DFT results

Al2TeS2(110) surface [I41md, No. 109] / r²SCAN / E_surf: 0.55 J/m^2
SrPd3In2 [P6/mmm], (11-20) surface / r²SCAN / E_surf: 1.14 J/m^2
WSe7F48(01-12) surface [R-3, No. 148] / r2SCAN+rVV10 / E_surf: 0.11 J/m^2
Ba2CuO2I(001) surface [P21/m, No. 11] / r²SCAN / E_surf: 0.32 J/m^2